DFT results

1. non-crystalline SiO₂ with 4.1 surface OH groups per square nanometer, tetraisopropoxohafnium adsorbed, A = 1.45 nm² per cell: ωB97M-V//r²SCAN+rVV10 (remark: not checked against measurements; one patch of a glass that a learned potential made; the slab has a lower form) adsorption energy for molecular (undissociated) adsorption, negative if favourable -1.64 eV